Computed values

When the reaction H2* → 2 H* on Al/Ir-terminated IrAl(110) precovered with 8.8 Cl per nm² (1.02 nm² cell) is calculated with harmonic transition-state theory on RPBE//rev-vdW-DF2 (remark: the surface itself rearranges; the barrier may be too low, as DFT didn't follow the whole path), the log10 of the backward rate constant in s⁻¹ (300 °C, per site at unit coverages) is -4.9. When the reaction Ti(cyclo[CCHCHCHCH])Cl3* → TiCl3* + cyclo[CCHCHCHCH]* on Si-terminated C49-TiSi2(021) (axes a < c < b) is calculated with harmonic transition-state theory on rev-vdW-DF2 (remark: this method missed its lab check on barriers; the surface itself rearranges; the saddle has no imaginary mode on a rigid slab; a much lower path may exist; DFT didn't follow the whole path), the log10 of the backward rate constant in s⁻¹ (300 °C, per site at unit coverages) is 3.4. When the reaction Al(CH3)2Cl2* + RuCl3* → Ru(CH3)Cl3* + Al(CH3)Cl2* on Al/Ru-terminated RuAl(110) is calculated with harmonic transition-state theory on rev-vdW-DF2 (remark: this method missed its lab check on barriers; close to its periodic image, so may depend on the cell's size; only an estimate, as no saddle converged), the log10 of the backward rate constant in s⁻¹ (300 °C, per site at unit coverages) is 3.7. When the reaction SiI3CH3* → SiI2CH3* + I* on Si-terminated HfSi(210) (axes b < c < a) is calculated with harmonic transition-state theory on rev-vdW-DF2 (remark: this method missed its lab check on barriers; it probably has a faster way to split; no saddle was found on the path), the log10 of the backward rate constant in s⁻¹ (300 °C, per site at unit coverages) is 4.8 and the log10 of the reaction probability per collision from the gas (300 °C) is 0.0. When the elementary step *Al(CH3)3 + *RuF5 → *Al(CH3)3F + *RuF4 on the Ru(0001) surface is calculated with harmonic transition-state theory on optB88-vdW//rev-vdW-DF2 (remark: the same calculation in rev-vdW-DF2 missed its lab check on barriers; a bond is so stretched that an adsorbate may be little more than its pieces; a pose with a barely broken bond is lower; a lower path, on which other bonds change too, may exist; the barrier may be far too high, as the top wasn't joined to the reactant; no saddle, as the path falls straight to the products; further bonds break past the saddle), the log10 of the backward rate constant in s⁻¹ (300 °C, per site at unit coverages) is -7.0. When the reaction Si2H6* → 2 SiH3* on Co/Si-terminated CoSi(100) precovered with 1.9 (EtCp) per nm² (slab area 1.56 × 10⁻¹⁴ cm² per cell) is calculated with harmonic transition-state theory on optB88-vdW//rev-vdW-DF2 (remark: the same calculation in rev-vdW-DF2 missed its lab check on clean surfaces' barriers; the barrier may be too high, as the path starts above the reactants' lowest state; a lower path, on which other bonds change too, may exist), the log10 of the backward rate constant in s⁻¹ (300 °C, per site at unit coverages) is -0.2 and the log10 of the reaction probability per collision from the gas (300 °C, if the layer doesn't block it) is 0.0. We ran harmonic transition-state theory on rev-vdW-DF2 on the reaction RhCp(CO)2* + H* → Rh(CO)2* + CpH* on Rh(111) (remark: this method missed its lab check on barriers; a ligand is bound by another atom than usual; the path may rise further; only an estimate, as no saddle converged) and found that its log10 of the backward rate constant in s⁻¹ (300 °C, per site at unit coverages) is 8.8. We ran harmonic transition-state theory on r2SCAN+rVV10//rev-vdW-DF2 on the reaction SiClN(C(CH3)(NCH3))(CH3)* → Me-amd* + SiCl* on Sc/Si-terminated ScSi(010) (axes c < a < b) (Me-amd: N,N'-dimethylacetamidinate) (remark: the same calculation in rev-vdW-DF2 missed its lab check on barriers; a bond is so stretched that an adsorbate may be little more than its pieces; the barrier may be far too high, as the path may not begin at the reactant's lowest pose) and found that its log10 of the backward rate constant in s⁻¹ (300 °C, per site at unit coverages) is -3.4. We ran harmonic transition-state theory on optB88-vdW//rev-vdW-DF2 on Al(acac)(CH3)2* → Al(acac)(CH3)* + CH3* on Ni(111) (acac: acetylacetonate) (remark: the same calculation in rev-vdW-DF2 missed its lab check on barriers; DFT didn't follow the whole path) and found that its log10 of the backward rate constant in s⁻¹ (300 °C, per site at unit coverages) is 5.1 and its log10 of the reaction probability per collision from the gas (300 °C) is 0.0. We ran harmonic transition-state theory on RPBE//rev-vdW-DF2 on the reaction Ir(EtCp)(cod)* + O* → Ir(cyclo[CCH2CH2CHCHCH2CH2CH])(EtCp)* + OH* on Ir(111) (cod: 1,5-cyclooctadiene) (remark: an adsorbate's ring lies on the surface, and has nearly left its metal; a lower path, on which other bonds change too, may exist) and found that its log10 of the backward rate constant in s⁻¹ (300 °C, per site at unit coverages) is -4.2. We ran harmonic transition-state theory on RPBE//rev-vdW-DF2 on the surface dissociation step HCHO* + * → CH2* + O* on Si/Ti-terminated Ti5Si3(0001) (remark: the program warned about an electronic state; an adsorbed atom has sunk below the surface) and found that its log10 of the backward rate constant in s⁻¹ (300 °C, per site at unit coverages) is -12.6. When the reaction Co(tmeda)(C2H4)Cl* → Co(tmeda)Cl* + C2H4* on Co(0001) (tmeda: tetramethylethylenediamine) is calculated with harmonic transition-state theory on RPBE//rev-vdW-DF2 (remark: a pose with a barely broken bond is lower; only an estimate, as no saddle converged), the log10 of the backward rate constant in s⁻¹ (300 °C, per site at unit coverages) is 5.8.